Within the RPA on the rivals' mixture (on r²SCAN's orbitals), Ti3SiN (space group Cmcm) is found to have a RPA energy relative to competing phases of -31 meV atom⁻¹.

Mg3CdS4 (space group P-43m) was studied in the RPA on the rivals' mixture (on r²SCAN's orbitals), where its RPA energy relative to competing phases equals 38 meV atom⁻¹.

Hf4NbN5 (space group I4/m) was studied in the RPA on the rivals' mixture (on r²SCAN's orbitals), where its RPA energy relative to competing phases equals 22 meV atom⁻¹.

Within the RPA on the rivals' mixture (on r²SCAN's orbitals), WNiP (space group P-62m) is found to have a RPA energy relative to competing phases of 13 meV atom⁻¹.